Relaxed structures from a DFT study of Ta on Hf's site next to Zr on Hf's site in HfO2 (P21/c)

They can include metastable forms, forms that only their symmetry keeps from distorting, and reference structures, such as a clean host or a free molecule. Many lattices were held, and may come from another functional. Learned potentials proposed many of the starting structures, and made any amorphous part.

A supercell with the defect (46 Hf, 96 O, 1 Ta and 1 Zr atoms, charge +1), relaxed in r2SCAN:
144
Lattice="-4.2489 10.3633 -5.2169 4.2489 10.3633 5.2169 11.0918 -5.1816 -5.2374" pbc="T T T"
Ta 7.744 5.42 -8.938
O 6.222 6.482 -8.009
O 6.695 3.89 -7.739
O 6.641 9.015 -7.73
O 8.453 6.032 -7.094
O 8.481 0.872 -7.036
O 3.387 6.072 -7.045
O 8.485 11.232 -7.041
Hf 5.084 10.153 -6.752
Hf 5.08 4.958 -6.748
Hf 7.308 2.38 -6.316
Hf 2.191 7.562 -6.316
Hf 7.303 7.571 -6.316
O 9.031 -1.727 -6.044
O 3.905 3.468 -6.028
O 9.025 3.47 -6.046
O 9.024 8.634 -6.045
O -1.198 8.652 -6.018
O 3.905 8.655 -6.029
O 10.847 1.253 -5.351
O 5.738 6.445 -5.367
O 10.838 6.434 -5.357
O 10.881 -3.942 -5.322
O 5.735 1.258 -5.34
O 0.609 6.451 -5.333
O 0.613 11.624 -5.333
O 5.743 11.622 -5.344
O 10.847 11.632 -5.343
O 6.221 3.924 -5.121
O 1.11 9.11 -5.11
O 6.229 9.104 -5.119
O 8.062 6.882 -4.452
O 8.053 1.721 -4.434
O 2.939 6.891 -4.43
O -2.204 12.018 -4.383
O 2.936 12.078 -4.424
O 8.057 12.086 -4.425
Hf 9.755 -2.36 -4.157
Hf 4.652 2.804 -4.138
Hf 9.77 2.805 -4.145
Hf -0.46 7.982 -4.143
Hf 4.652 7.989 -4.142
Hf 9.768 7.991 -4.146
Hf -0.441 13.175 -4.123
Hf 4.657 13.171 -4.141
Hf 9.768 13.174 -4.137
Hf 6.868 0.22 -3.712
Hf 11.984 0.214 -3.715
Hf 1.758 5.399 -3.703
Hf 6.873 5.395 -3.71
Hf 11.983 5.396 -3.716
Hf 1.759 10.581 -3.706
Hf 6.872 10.582 -3.706
Hf 11.98 10.581 -3.709
Hf 6.872 15.762 -3.709
O 8.587 -0.868 -3.431
O 3.466 4.296 -3.409
O 8.59 4.304 -3.425
O -1.72 9.519 -3.442
O 3.463 9.48 -3.415
O 8.588 9.488 -3.428
O 3.477 14.669 -3.419
O 8.592 14.667 -3.417
O 5.3 1.333 -2.729
O 10.421 1.333 -2.737
O 0.19 6.515 -2.727
O 5.301 6.509 -2.741
O 10.42 6.52 -2.738
O 0.171 11.691 -2.727
O 5.298 11.696 -2.73
O 10.418 11.719 -2.728
O 5.307 16.877 -2.728
O 5.79 -1.331 -2.509
O 0.676 3.845 -2.502
O 5.788 3.847 -2.504
O 10.911 3.848 -2.511
O 0.621 9.031 -2.513
O 5.786 9.03 -2.507
O 10.905 9.038 -2.513
O 0.676 14.205 -2.506
O 5.796 14.211 -2.506
O 2.5 0.878 -1.803
O 7.619 0.879 -1.822
O 2.5 6.051 -1.809
O 7.623 6.062 -1.827
O 12.735 6.056 -1.824
O 2.491 11.229 -1.811
O 7.619 11.241 -1.819
O 2.508 16.411 -1.815
Hf 4.227 -0.208 -1.533
Hf -0.893 4.97 -1.527
Hf 4.214 4.96 -1.529
Hf 9.336 4.965 -1.536
Hf 4.217 10.145 -1.527
Hf 9.333 10.149 -1.532
Hf -0.889 10.151 -1.513
Hf -0.89 15.33 -1.523
Hf 4.23 15.324 -1.53
Hf 1.315 2.384 -1.109
Hf 6.442 2.375 -1.098
Hf 11.561 2.376 -1.101
Hf 1.319 7.553 -1.091
Hf 6.438 7.556 -1.1
Hf 11.547 7.558 -1.106
Hf 1.325 12.738 -1.089
Hf 6.435 12.734 -1.096
Zr 1.341 17.911 -1.101
O 3.03 3.449 -0.784
O 8.154 3.47 -0.811
O 13.305 3.453 -0.818
O 3.032 8.645 -0.809
O 8.154 8.651 -0.811
O 3.04 13.826 -0.812
O 4.871 6.436 -0.127
O 9.986 6.439 -0.125
O 4.864 11.621 -0.116
O 0.249 3.915 0.113
O 5.35 3.92 0.11
O 10.48 3.924 0.098
O 0.246 9.107 0.109
O 5.351 9.105 0.11
O 10.475 9.105 0.097
O 0.24 14.293 0.11
O 5.355 14.294 0.103
O 0.273 19.541 0.178
O 2.07 6.89 0.796
O 7.186 6.898 0.793
O 12.309 6.892 0.78
O 2.063 12.085 0.802
O 7.183 12.078 0.794
O 2.074 17.269 0.817
Hf 3.785 7.985 1.079
Hf 8.903 7.99 1.076
Hf 3.783 13.173 1.078
Hf 6.012 5.396 1.505
Hf 6.004 10.579 1.517
O 2.595 4.279 1.812
O 2.607 9.489 1.804
O 7.716 9.487 1.802
O 2.61 14.679 1.799
O 4.431 6.499 2.478
O 4.43 11.703 2.501
O 4.912 9.036 2.726
Hf 3.35 10.154 3.688
